Task: estimate the HSE06 on r2SCAN geometries result for a Ga atom (neighbours O at 1.82, 1.86, 1.92 and 1.93 Å; nearest metal Ga at 2.93 Å; 1.76 Å from the defect) at an O vacancy (charge +1; the missing O was bonded to 3 Ga; nearest metals Ga at 1.8 Å, Ga at 2.0 Å, Ga at 2.5 Å, In at 3.4 Å and Ga at 3.9 Å) in amorphous indium-gallium oxide (1:1 In:Ga) (remark: a learned potential made the glass; it may ionize in a larger cell; this form is never the stable one in HSE06).
Answer: site-projected s spin magnetisation (PAW sphere) 0.005 electrons, p-orbital spin population in the atom's PAW sphere 0.006 electrons and n_d↑ − n_d↓ in the atom's PAW sphere 0.004 electrons

Q: What does r2SCAN+rVV10 give for the removal of one surface atom as AlF3(g) on AlN(10-10), with one NH2 on each top Al and one H on each top N, after replacing 6.5 NH2 per nm² by F (0.93 nm² surface cell) (remark: not checked against measurements; an upper bound)?
A: The removal energy at the easiest site found, with any ligands taken from the surface is 7.87 eV.

Q: What does ωB97M-V/SMD//B3LYP-D4 give for the aqueous cleavage of the Si-O bond of Si(OPO(OH)2)(OSiH3)2-OSiH3 (a cluster model of SiO2) by OH⁻ (3 additional explicit water molecules, 1 M etchant, associative pathway, not the lowest path found) (remark: this method missed its lab check)?
A: The effective activation Gibbs energy at 25 °C (maximum rise above the lowest preceding minimum, reactants included) is 48.5 kJ mol⁻¹.

Q: What does r2SCAN-D4//ωB97X-D3(BJ) give for the gas-phase dissociative ionization e⁻ + GaMe(NCO) → Ga(NCO)⁺ + CH3 + 2 e⁻ (remark: not checked against measurements)?
A: The thermodynamic threshold energy at 0 K is 10.62 eV.